Calculated properties

Within r²SCAN, a two-dimensional (2D) nanosheet of MgSiTe3 (space group No. 160) (3 layers thick) is found to have an electronic density of states near the Fermi level (within about 0.2 eV) of 0.425 states/eV per atom.